First-principles data

Formula	Symmetry	Functional	ΔH_f [eV per atom]
Ti2Co2Pt2ZnAl	P-4m2, #115	DFT (r2SCAN)	-0.77
ScAuZnAl	F-43m	DFT (r2SCAN)	-0.57